Simulation summary

DFT-HSE06 gives rock-salt strontium sulfide (No. 225) a theoretical smallest direct gap of 3.96 eV. Experimentally, it has a smallest direct gap of 4.83 eV (NaCl type, single crystal, 2 K, direct gap at X point).
DFT-r2SCAN predicts that the RbRh5S8(20-1) surface (No. 12) (remark: may be polar) has a surface energy of 0.58 J/m^2.
r²SCAN+rVV10 gives the AsTaTe(011) surface (No. 71) a surface energy of 0.42 J/m^2.
r²SCAN+rVV10 predicts that TiP-type AsHf has a net spin moment of 0.00 μB/atom.
r²SCAN+U predicts that the (121) surface of DyGaO3 (Pnma) (remark: 4f levels left out) has an ionisation energy of 6.64 eV.
DFT-r2SCAN predicts that B3BeTa3 (No. 63) has a net spin moment of 0.00 μB/atom.
DFT-r2SCAN gives infinite-layer CaCuO2 a maximum local magnetic moment of 0.47 μ_B, a spontaneous magnetization of 0.00 T and an E(lowest non-FM order) − E(FM) of -40 meV per magnetic atom. Experiment gives CaCuO2 (P4/mmm) an ordered moment of 0.51 μB (for Cu).
DFT-HSE06 predicts that GeNi4O8Ti (No. 160) has a theoretical electronic band gap of 2.99 eV.